DFT results

crystal, symmetry, method, result
NiFeMn2B2, "Fmm2, No. 42", DFT-r2SCAN, computed band-gap energy 0.00 eV
V3AlB8, P-6m2, DFT-r2SCAN, formation enthalpy -0.53 eV atom⁻¹
RuOsSi3, Pbcn, DFT-r2SCAN, net spin moment 0.00 μ_B/atom
Nb4MgLi2O8, "P2/m, No. 10", DFT-r2SCAN, r2SCAN high-frequency relative permittivity 8.28